Computed values

beta-hafnium nitride bromide was studied in DFT-HSE06, where its calculated minimum vertical gap between the valence and conduction bands equals 3.48 eV. beta-Fe<sub>2</sub>O(PO<sub>4</sub>) was studied in r2SCANh, where its E<sub>f</sub> equals -2.12 eV per atom. NaSnPS (I2<sub>1</sub>2<sub>1</sub>2<sub>1</sub>, orthorhombic) was studied in DFT-HSE06, where its calculated electronic band gap equals 2.13 eV. Na<sub>3</sub>Mn<sub>2</sub>Sb<sub>3</sub>O<sub>12</sub> (P1, triclinic) was studied in r2SCAN+U, where its calculated density equals 5.05 g/cm3 and its energy above the convex hull of competing phases equals 33 meV per atom. Within DFT-HSE06, sodium fluoride (NaF) (R3m, rhombohedral) is found to have a calculated minimum vertical gap between the valence and conduction bands of 8.34 eV, a calculated density of 2.79 g/cm3 and an energy above the convex hull of competing phases of 13 meV per atom. Experimentally, NaF (Fm-3m) has a band gap of 11.5 eV (approximate value). Experimentally, NaF (phase not stated) has a density of 2790 kg/m³ (single crystal, cubic m3m). Within DFT-HSE06, SbPO4 (P21/m) is found to have a volume of 14.6 Å³ per atom. Li<sub>3</sub>B<sub>2</sub>O<sub>4</sub>F (Ibam, orthorhombic) was studied in DFT-r2SCAN, where its calculated density equals 2.32 g/cm3 and its cohesive energy equals 5.57 eV per atom. Within r2SCAN+U+V (U and V by linear response), BeNi<sub>2</sub>F<sub>9</sub> (P1, triclinic) (element: Ni) is found to have a r2SCAN+U+V max. site moment of 2.28 μB. Si<sub>2</sub>B<sub>11</sub>O<sub>10</sub>S<sub>7</sub> (P-3, trigonal) was studied in DFT-r2SCAN, where its volume equals 13.8 Å³ per atom. Rb<sub>2</sub>MnBr<sub>5</sub> (P4/mmm, tetragonal) was studied in r2SCAN+rVV10, where its maximum local magnetic moment equals 3.76 μB, its μ_0M_s equals 0.00 T and its lowest energy among non-FM spin configurations, referenced to FM equals -21 meV per magnetic atom. Within r2SCAN+rVV10, PtBr2 (C2/c) is found to have an E<sub>f</sub> of -0.23 eV per atom. Measurements on PtBr2 (phase not stated) find a formation enthalpy of -19.2 kcal/mol (298 K). Within DFT-r2SCAN, Mg<sub>7</sub>Fe<sub>3</sub>O<sub>10</sub> (P-3m1, trigonal) is found to have a calculated density of 4.24 g/cm3, an energy above the convex hull of competing phases of 50 meV per atom, a cohesive energy of 5.18 eV per atom and an electronic density of states at the Fermi level N(E<sub>F</sub>) of 0.17 per eV per atom.